Simulation summary

r²SCAN+rVV10 run on P2O2Te (space group P1, #1) finished: energy of formation = -1.14 eV per atom
DFT (r2SCAN) run on Ga2Mg2O5 (space group P2_1/m, #11) finished: energy of formation = -2.50 eV per atom
r²SCAN+U run on MnCoYO5 (space group P-1, #2) (remark: the magnetic order is undecided) finished: net moment = 0.19 μB per atom
PBEsol+DMFT at 600 K with a fixed double counting, paramagnetic run on AlMn3Ti2 (space group P6_3/mmc, #194), double counting: fixed, bands: pbesol, kelvin: 600 finished: paramagnet's gap by DMFT = 0.0 eV, mass enhancement by DMFT = 1.41, electronic heat capacity coefficient γ by DMFT, per formula unit = 16.2 mJ/(mol K²), paramagnet's largest lasting local moment along one axis by DMFT = 0.38 μB, largest instantaneous local moment along one axis by DMFT = 2.01 μB
DFT (r2SCAN) run on Pt6PdFe (space group Fm-3m, #225) finished: net moment = 0.73 μB per atom
DFT (r2SCAN) run on CoTe2 (space group P-3m1, #164) finished: mass that the first step takes up as S = 13.6 %
r²SCAN+rVV10 run on TaNbGe2As6 (space group C2/m) finished: energy of formation = -0.31 eV per atom
r²SCAN+rVV10 run on CdCuSi3As5 (space group Cc, #9) finished: energy of formation = -0.12 eV per atom
r²SCAN+U run on Os3Cu3CaLiO12 (space group R-3, #148) finished: density = 7.99 g/cm³, energy above competing phases = 49 meV/atom, states at Fermi level = 0.04 per eV per atom
r²SCAN+rVV10 run on GaNi3As3 (space group Cm, #8) finished: volume = 14.8 Å³ per atom
r²SCAN+DMFT at 600 K with J = 0.1 eV and a fixed double counting, paramagnetic run on CoNiS4 (space group P2_1/c, #14), j: 0.1, double counting: fixed, bands: r2scan, kelvin: 600 finished: paramagnet's gap by DMFT = 0.0 eV, paramagnet's largest lasting local moment along one axis by DMFT = 0.50 μB
DFT (r2SCAN) run on Tb4CoCd (space group F-43m) finished: energy of formation = -0.22 eV per atom
DFT (r2SCAN) run on Yb2MoN4 (space group P21212) finished: energy of formation = -1.08 eV per atom
DFT (r2SCAN) run on PtNi2Fe4 (space group Cmmm, #65) finished: density = 10.49 g/cm³, energy above competing phases = 24 meV/atom, states at Fermi level = 0.72 per eV per atom
DFT (LDA) run on PtSe (space group R-3m, #166), (0001) facet finished: surface energy = 0.26 J/m²
DFT (r2SCAN) run on Ga8Co3Mn (space group P4/mmm, #123) finished: volume = 15.2 Å³ per atom